{"compound": "BP (boron phosphide)", "space_group": "F-43m", "system": "Ti substituting for B at the (111) coherent twin boundary, a rotation twin, charge +1", "method": "r2SCAN (VASP)", "titanium Bader net charge at the nearest site to the fault plane [e]": 1.4, "d_min(Ti–P) at the site closest to the fault plane [Å]": 2.228, "off-center displacement of Ti at the site closest to the fault plane [Å]": 0.88, "Q_Bader(Ti), far from the fault [e]": 1.4, "distance from Ti to its nearest P neighbor in the bulk-like region far from the fault [Å]": 2.234, "off-center displacement of Ti far from the fault [Å]": 0.84}